Simulation summary

Q: What does rev-vdW-DF2 give for the reaction Ir(CH2CHCHCH2)(Cp)* → Ir(Cp)* + CH2CHCHCH2* on Ir(100) (remark: this method puts whole depositions too far uphill)?
A: The reaction energy at infinite separation of the adsorbed species is -4.30 eV.